Simulation summary

(11-20) SnPbTe2 surface (space group R-3m), film thickness 4.5 Å by DFT-PBE → VBM depth below vacuum 4.42 eV
MgCd4Se2Te3 (space group I-4m2), (100) surface, 4.5 Å film by vdW-DF → VBM depth below vacuum 5.32 eV
(110) chalcopyrite GaCuSe2 surface, film thickness 17.7 Å by DFT-PBEsol → VBM depth below vacuum 5.03 eV
(11-20) ordered Sn0.25Si0.25Ge0.5 surface (space group R3m), H-passivated thin film, t = 4.1 Å by DFT (LDA) → VBM depth below vacuum 5.09 eV